[DFT-PBEsol] SrZnOTe (Cmcm): calculated direct band gap = 0.584 eV